Computed values

| formula | symmetry | theory | remark | specific surface energy [J m⁻²] |
|---|---|---|---|---|
| tetragonal Al<sub>2</sub>ZnSiN<sub>4</sub>(111) surface | I-42m | r2SCAN | may be polar | 3.20 |